Calculated properties

Sm2GeB2O8 (Pbcn, #60) / r²SCAN / bulk modulus K 145 GPa
MgCd2Se3 (Cmc21, #36) / r²SCAN / bulk modulus K 51 GPa
NaCo2Si3 (Cmcm, #63) / r2SCAN+rVV10 / bulk modulus K 131 GPa
Ce3Pt3Sb4 (I-43d) / r2SCAN+rVV10 / bulk modulus K 109 GPa
Sc7Rh2Te2 (Imm2, #44) / r²SCAN / bulk modulus K 82 GPa
Ca3Al2As4 (C2/c, #15) / PBEsol / bulk modulus K 53 GPa
Hf2CoSi2 (C2/m, #12) / r²SCAN / bulk modulus K 174 GPa
TlHoTe4 (P4/nbm, #125) / r2SCAN+rVV10 / bulk modulus K 38 GPa